DFT results

Crystal  System  Theory  Remark  log10 of the forward rate constant in s⁻¹ at 200 °C  log10 of the forward rate constant in s⁻¹ at 300 °C  log10 of the forward rate constant in s⁻¹ at 400 °C  log10(k_rev/s⁻¹) at 300 °C, per site at unit coverages
the reaction CH3C(CH2)CHC(CH3)CH2O* → dmpd* + O* on Ru(10-11)  dmpd: 2,4-dimethylpentadienyl  harmonic transition-state theory on rev-vdW-DF2  this method missed its lab check on barriers  6.8  8.0  8.8  -3.5
NO(a) → N(a) + O(a) dissociation step on the Mo(110) facet  -  harmonic transition-state theory on optB88-vdW//rev-vdW-DF2  the same calculation in rev-vdW-DF2 missed its lab check on barriers; no saddle was found on the path  13.0  13.1  13.1  -15.0